At the HSE level, ordered BaCaSnAs₁.₅P₀.₅ (#8) shows an energy of mixing from BaCaSnAs2 and BaCaSnP2 in the Cmc21 structure of 6.350 meV/atom.